Calculated properties

Ca on Ga's site next to Mn on Ga's site in wurtzite GaN in P63mc (charge +1, spin 1, about Cs symmetry) was studied in PBEsol on HSE06 geometries, where its N↑ − N↓ summed over all Ca atoms equals 0.01 electrons, its N↑ − N↓ summed over all Ga atoms equals 0.12 electrons, its N↑ − N↓ summed over all Mn atoms equals 1.72 electrons and its N↑ − N↓ summed over all N atoms equals 0.16 electrons. Within r2SCAN+rVV10, the reaction O-H* + O-B(OiPr)2* → (O)2B(OiPr)* + iPrOH (later ligand exchange; following O-H* + B(OiPr)3 → O-B(OiPr)2* + iPrOH; the grafted B is bonded to one O of the surface) on amorphous SiO2 with 4.1 OH per nm² (1.45 nm² cell) (remark: this method missed its lab check on barriers; one patch of a glass that a learned potential made) is found to have an activation energy of 0.91 eV, an E(TS) − E(adsorbed products) of 0.31 eV and an overall activation energy (maximum energy increase from any state to any later state, including desorption) of 1.09 eV. Within hybrid DFT (HSE06), N-on-O substitutional defect near the amorphous Al2O3/amorphous InGa3Zn2O8 heterointerface (2.5 Å into the amorphous InGa3Zn2O8 from interface 1, at a site bonded to 2 Ga + 2 Zn) (remark: one site in one model; shallow levels aren't counted; includes a wider rearrangement of the stack; a more oxidized form may be more stable) is found to have a thermodynamically stable charge state with E_F at the valence band maximum of amorphous InGa3Zn2O8 of 5 e and a q(E_F = E_CBM), a-InGa3Zn2O8 of -1 e. Within RPBE on rescaled r2SCAN geometries, a free-standing (101) slab, 0.78 nm thick, of Ta2Si in I4/mcm (12 atomic layers, both faces Ta-terminated and cut 0.34 Å above the next Si layer, 300 K, current along [1-1-1]) (remark: not checked against measurements) is found to have a ballistic Landauer conductance per unit width at μ − E_F = -0.2 eV of 3.83 G₀/nm, a ballistic Landauer conductance per unit width at μ − E_F = -0.1 eV of 4.09 G₀/nm, a ballistic Landauer conductance per unit width at μ − E_F = +0.1 eV of 3.76 G₀/nm and a ballistic Landauer conductance per unit width at μ − E_F = +0.2 eV of 3.80 G₀/nm. an excess La atom in non-crystalline Y2Si2O7 (charge +1, Fermi level at mid-gap, mean over cells' lowest sites) was studied in HSE06 on r2SCAN geometries (remark: not checked against measurements; a learned potential made the glass), where its solution energy relative to a free lanthanum atom equals -6.47 eV. one adsorbed Ir atom on an Mo(100) substrate was studied in transition-state theory on RPBE with PBEsol's prefactor (remark: the same calculation in r2SCAN+rVV10 missed its lab check on barriers; the search for paths was incomplete; a lower site may have been missed; a saddle lies slightly off the traced path; the program warned about an electronic state; the prefactor is assumed, and may be tenfold off), where its Γ_ex per path for adatom exchange with a surface atom at 25 °C equals 8e-06 s⁻¹, its Γ_ex per path for adatom exchange with a surface atom at 100 °C equals 0.025 s⁻¹, its Γ_ex per path for adatom exchange with a surface atom at 250 °C equals 240 s⁻¹ and its Γ_ex per path for adatom exchange with a surface atom at 400 °C equals 39000 s⁻¹. Within optB88-vdW//rev-vdW-DF2, the reaction N2O* → N2* + O* on Rh(111) precovered with 1.9 (MeCp) per nm² (1.57 nm² cell) (remark: not checked against measurements) is found to have a reaction energy relative to isolated adsorbed species, without coadsorbate interactions of -2.33 eV. Within rev-vdW-DF2, the reaction CH3C(O)O* → CH3CO* + O* on Pt(111) (remark: not checked against measurements) is found to have a reaction energy relative to isolated adsorbed species, without coadsorbate interactions of 0.64 eV. Within r2SCAN+rVV10, CH4 adsorbed on bare diamond(100), with symmetric dimers (2×1) (coverage 0.99 per nm², intact) (remark: this method missed its lab check; a lower magnetic state wasn't used) is found to have an adsorbate binding energy E_b (more negative = stronger binding) of -0.16 eV. Within DD-RSH-CAM, a Na atom occupying an Al lattice site (Na_Al) in ordered AlSb0.5As0.5 in P-4m2 (an ordered alloy) (remark: this charge state isn't settled) is found to have a closest sodium–arsenic distance, charge state +1 of 2.65 Å and a Δr(Na) from the lattice site, q = +1 of 1.05 Å. An O atom (neighbours Zn at 1.91 Å (which has 4 O), Zn at 1.91 Å (4 O), In at 2.02 Å (5 O)) in non-crystalline In–Ga–Zn oxide with [In]:[Ga]:[Zn] = 2:1:3 (defect-free, quenched sample 5, 1 eV broadening, energy scale calibrated to ZnO's measured peak) was studied in r2SCAN with a full core hole (remark: such values missed their lab check; a learned potential made the glass), where its oxygen K-edge photoabsorption onset (defined by σ reaching 0.25 Mb) equals 531.62 eV, its center of mass of the O K-edge XAS spectrum between 528 and 548 eV equals 538.41 eV, its X-ray absorption peak energy E_p (O K edge, 1st of 3 peaks) equals 534.1 eV, its O K-edge XAS peak position (peak 2 of 3) equals 536.2 eV and its E_peak (O K-edge absorption, peak 3 of 3) equals 542.4 eV. Within r2SCAN with semicore states, an O atom (bonded to 2 Ga and 1 Zn at 1.85 to 1.88 Å) (the lower in coupling of 2 such) in amorphous GaZnO_x (Ga/Zn = 2/1) (defect-free, quenched sample 8) (remark: such values missed their lab check; a learned potential made the glass) is found to have a ¹⁷O C_Q of 4.56 MHz.